First-principles data

## Sn3SiC2 (P1)
DFT (PBEsol) results
mean density of states in a window of roughly ±0.4 eV centred on E_F: 0.205 states/eV per atom

## AgSrO2 (P4/mmm), Mn incorporated on the Ag sublattice, on 1 of 8 sublattice sites
DFT (PBEsol) results
substitution energy E_sub: -3.1 eV

## Cu2SrSiS4 (I-42m), Sb incorporated on the Si sublattice, on 1 of 4 sublattice sites
r²SCAN+D3(BJ)-ATM results
calculated max. energy gap near E_F: 1.159 eV
calculated ε(lowest unoccupied) − ε(highest occupied): 0.000 eV
experiment: undoped Cu2SrSiS4 (trigonal): band gap 3.04 eV

## Sn2Cu2InYS6 (C2)
MACE-MPA-0 (machine-learned potential) results
enthalpy of formation: -0.7 eV/atom

## Y4CNO2 (I4/mmm), neutral N-on-C antisite, 32-atom cell, from the pure elements
PET-MAD-S 1.6 (machine-learned potential) results
formation energy E_f: -2.5 eV

## (100) RuNiLaGe2 surface (I-4m2), t_film = 6.1 Å
HSE06 hybrid DFT results
vacuum work function: 3.7 eV

## NaLiBa2H6 (P4/mmm), Mg substituting for Na, 1 in 4
DFT (PBEsol) results
substitution energy E_sub: -0.1 eV

## NbTiCN (P-6m2), neutral vacancy on the Nb sublattice (next to 4 C and 1 N), 36-atom cell, μ_i = μ_i(pure element)
r2SCAN meta-GGA results
formation energy E_f: 4.3 eV

## GaAg2BaGe, (100)-oriented film, approximately 9 Å thick, indexed in the ordered unit cell, with Zn on the outermost Ag sites
HSE06 hybrid DFT results
calculated energy gap: 0.0 eV

## Al3GaIn2Sb6 (Pmm2), Sn incorporated on the Al sublattice (site 1 of 2), on 1 of 6 sublattice sites
r2SCAN meta-GGA results
unit-cell edge length a: 4.477 Å
lattice parameter b: 13.54 Å
unit-cell edge length c: 6.333 Å
doped-site bond distance d_avg, averaged over the 4 nearest neighbours: 2.893 Å
per-atom volume change ΔV/V_0: 2.767 %

## (110) CuAgHf2 surface (P4mm), t_film = 14.1 Å
r2SCAN meta-GGA results
mean density of states in a window of roughly ±0.2 eV centred on E_F: 0.624 states/eV per atom

## (010) ordered Sc0.25In0.5Ga0.25N surface (Cm), t_film = 6.4 Å
r²SCAN+D3(BJ)-ATM results
calculated energy gap: 0.3 eV

## PbBrI (R-3m), neutral native Pb interstitial, 24 atoms/cell
GW (G₀W₀@PBEsol) results
calculated ε(lowest unoccupied) − ε(highest occupied): 1.283 eV

## Ba3LaTe4 (Cmmm), K substituting for Ba (site 1 of 2), 1 in 12
r²SCAN+D3(BJ)-ATM+SOC results
mean density of states in a window of roughly ±0.4 eV centred on E_F: 0.393 states/eV per atom

## (010) CdAg2SiSeTe3 surface (Cm), t_film = 4.4 Å
PET-OMat-S+D3(BJ) (machine-learned potential) results
surface energy σ: 0.4 J m⁻²

## FeLiC2O6 (R-3)
SOGGA results
remark: not the ground state
largest on-site spin moment: 4.032 μ_B